Calculated properties

With r2SCAN on r2SCAN+rVV10 geometries, we obtain for a free-standing (100) film of 5 cation layers cut from antipolar orthorhombic (Pbca) HfO2 (indexed on a 10.0 × 5.2 × 5.0 Å cell, bare) (remark: not checked against measurements) a surface energy (mean of both faces) of 2.2 J/m², an energy relative to the bulk monoclinic (P21/c) phase of 758.2 meV per cation, an energy of the crystal that it was cut from relative to the bulk monoclinic (P21/c) phase of 44.1 meV per cation and a magnitude of the difference between its faces' vacuum levels of 0.23 eV.
Calculations on a slab model of the antipolar orthorhombic Pbca ZrO2 (100) surface (free-standing, 6 cation layers) (indices based on a 10.1 × 5.3 × 5.1 Å unit cell, bare surfaces) with r2SCAN+rVV10 (remark: not checked against measurements) yield a surface energy (mean of both faces) of 2.1 J/m², an energy relative to the bulk monoclinic (P21/c) phase of 610.7 meV per cation, an energy of the crystal that it was cut from relative to the bulk monoclinic (P21/c) phase of 21.0 meV per cation and a magnitude of the difference between its faces' vacuum levels of 0.00 eV.
With r2SCAN+rVV10//rev-vdW-DF2, we obtain for the (103) surface of ZrAl3 [I4/mmm] (outer planes as cut: Al/Al/Zr/Al at depths of 0.0/0.4/0.8/1.2 Å, axes: 4.0 × 4.0 × 17.3 Å) (remark: not checked against measurements) a surface energy (at mid-range chemical potentials) of 2.4 J/m².
Calculations on a freestanding anatase-phase (I41/amd) TiO2 nanosheet with (112) faces and 6 cation layers (O → 2 F substitution, 1 per 29 Å² on each side) with LDA on r2SCAN+rVV10 geometries (remark: not checked against measurements) yield a surface energy (mean of both faces, relative to the crystal and free HF and H2O at 0 K) of 0.2 J/m², an energy change from the bare film (per O replaced by 2 F, taking up HF and giving off H2O, negative if favorable) of -1.683 eV and a magnitude of the difference between its faces' vacuum levels of 0.01 eV.
Calculations on a free-standing (110) film of 10 cation layers cut from rock salt (Fm-3m) MgO (2×2 cell, with 2 HF taken up on each face per 50 Å² cell) with r2SCAN on r2SCAN+rVV10 geometries (remark: not checked against measurements) yield a surface energy (mean of both faces, relative to the crystal and free HF at 0 K) of 0.4 J/m², an energy relative to the bulk rock salt (Fm-3m) phase and free HF at 0 K of 63.0 meV per cation and an energy change from the bare film (per HF taken up, negative if favorable) of -3.267 eV.
With r2SCAN on r2SCAN+rVV10 geometries, we obtain for a freestanding Hf0.5Zr0.5O2 membrane with (100) faces and 8 cation layers, derived from the tetragonal P42/nmc polymorph (Miller indices referred to a 3.6 × 3.6 × 5.2 Å cell, alternating Hf and Zr planes, under +3% biaxial strain, clean surfaces) (remark: not checked against measurements; it may have no barrier to the lower form; only metastable) a surface energy (mean of both faces, relative to the equally strained crystal) of 1.7 J/m², an energy relative to the bulk monoclinic (P21/c) phase without strain of 670.2 meV per cation and a magnitude of the difference between its faces' vacuum levels of 0.00 eV.
Calculations on C2/m β-Ga2O3 as a free-standing (100) film of 6 cation layers (indexed on a 12.2 × 3.0 × 5.8 Å cell, 2×1 cell, with 1 × (O replaced by 2 F) on each face per 35 Å² cell) with r2SCAN+rVV10 (remark: not checked against measurements) yield a surface energy (mean of both faces, relative to the crystal and free HF and H2O at 0 K) of 0.6 J/m², an energy relative to the bulk β (C2/m) phase and free HF and H2O at 0 K of 116.6 meV per cation, an energy change from the bare film (per O replaced by 2 F, taking up HF and giving off H2O, negative if favorable) of -0.562 eV, a magnitude of the difference between its faces' vacuum levels of 0.00 eV and a change in ionisation energy from the bare film (from the bulk band edge, mean of both faces) of 2.23 eV.
With r2SCAN on r2SCAN+rVV10 geometries, we obtain for a free-standing (100) film of 6 cation layers cut from rutile (P42/mnm) SnO2 (at +2% biaxial strain, bare) (remark: not checked against measurements) a surface energy (mean of both faces, relative to the equally strained crystal) of 1.5 J/m², an energy relative to the bulk rutile (P42/mnm) phase without strain of 504.1 meV per cation, an energy of the equally strained crystal that it was cut from relative to the bulk rutile (P42/mnm) phase without strain of 22.4 meV per cation and a magnitude of the difference between its faces' vacuum levels of 0.00 eV.
With r2SCAN+rVV10//rev-vdW-DF2, we obtain for a (1 1 1)-oriented surface of TiSi2 [No. 70] (outer planes as cut: Ti/Si/Si/Si at depths of 0.0/0.3/1.3/1.5 Å, axes: 4.8 × 8.3 × 8.5 Å) (remark: not checked against measurements) a surface energy of 2.5 J/m².
With optB88-vdW//rev-vdW-DF2, we obtain for a (0 1 1)-oriented surface of RhSi [No. 62] (outer planes as cut: Rh2/Si2/Si2/Rh2 at depths of 0.0/0.7/1.8/2.5 Å, axes: 5.6 × 3.1 × 6.4 Å) (remark: not checked against measurements) a surface energy of 2.3 J/m².
Calculations on a (0 1 0)-oriented surface of ScSi [No. 63] (outer planes as cut: Si/Si/Sc/Sc at depths of 0.0/1.6/2.2/4.4 Å, axes: 4.0 × 9.9 × 3.7 Å) with rev-vdW-DF2 (remark: not checked against measurements) yield a surface energy (at mid-range chemical potentials) of 2.6 J/m², a surface energy (Si-poor limit) of 3.2 J/m² and a surface energy (Si-rich limit) of 2.0 J/m².
Calculations on a (1 1 0)-oriented surface of Mo5Si3 [No. 140] (outer planes as cut: Mo2/Si/Mo2/Si2 at depths of 0.0/0.9/1.0/2.1 Å, axes: 9.7 × 9.7 × 4.9 Å) with RPBE//rev-vdW-DF2 (remark: not checked against measurements) yield a surface energy (at mid-range chemical potentials) of 2.8 J/m².
Calculations on the (201) surface of CoSi [P213] (outer planes as cut: Co/Co/Co/Si at depths of 0.0/0.4/0.6/0.8 Å) with RPBE//rev-vdW-DF2 (remark: not checked against measurements) yield a surface energy (at mid-range chemical potentials) of 2.4 J/m².
With r2SCAN on r2SCAN+rVV10 geometries, we obtain for a freestanding (111) film of cubic-phase CeO2 (fluorite, space group Fm-3m) with a thickness of 5 cation layers (H2O uptake: 3 per 51 Å² per face) (remark: the same calculation in r2SCAN+rVV10 missed its lab check) a surface energy (mean of both faces, relative to the crystal and free H2O at 0 K) of 0.2 J/m² and an energy change from the bare film (per H2O taken up, negative if favorable) of -0.683 eV.
Calculations on the (012) surface of Rh2Si [Pnma] (outer planes as cut: Si/Si/Rh/Rh at depths of 0.0/0.2/0.4/0.5 Å, axes: 5.5 × 3.9 × 7.4 Å) with rev-vdW-DF2 (remark: not checked against measurements) yield a surface energy (at mid-range chemical potentials) of 2.3 J/m², a surface energy (Si-poor limit) of 2.4 J/m² and a surface energy (Si-rich limit) of 2.2 J/m².
With optB88-vdW//rev-vdW-DF2, we obtain for a (3 1 0)-oriented surface of AlCu [No. 12] (outer planes as cut: Al/Cu/Cu/Al2 at depths of 0.0/0.2/0.5/0.9 Å, axes: 12.1 × 4.1 × 6.9 Å) (remark: not checked against measurements) a surface energy (at mid-range chemical potentials) of 1.5 J/m².